According to r2SCAN, Cd3Zn12RuSe16 (I-42m) (remark: the magnetic order is undecided) has a magnetic moment of 0.1 μB/atom.